DFT results

Task: estimate the r2SCAN+rVV10 result for the reaction Ca-O + H2 → Ca-H + H-O of one molecule with one Ca-O bond in CaMgSi2O6 (amorphous) (at one 2.24 Å bond picked for a low transition state, with the attacked Ca bonded to 5 O, and the leaving O to 1 Si, 1 Mg and 1 Ca at angles of 99° and 107° to the bond, in the product) (remark: a learned potential made the glass; other bonds change too; the attacked bond doesn't fully break).
Answer: Ca–O distance (attacked atom to leaving atom) 2.43 Å, Ca···H separation of the attacked centre and the guest molecule's attacking atom 2.17 Å, H···H distance (attacking atom of the molecule to transferred atom) 2.97 Å and distance between the leaving O and the transferred H 1.00 Å